Calculations on Mg4Mo2O9 (C2/c) with r2SCAN+U yield an average volume per atom of 10.6 Å^3/atom.

Calculations on AlGe$_{2}$N$_{3}$ (Pmn2$_{1}$, no. 31) with r2SCAN+rVV10 yield an average volume per atom of 12.7 Å^3/atom.

Calculations on CoRuS$_{4}$ (P2$_{1}$/c, no. 14) with r²SCAN yield an average volume per atom of 14.6 Å^3/atom.

With r2SCAN+rVV10, we obtain for Y$_{2}$ZnAs$_{2}$Se (I4/mmm, no. 139) an average volume per atom of 23.1 Å^3/atom.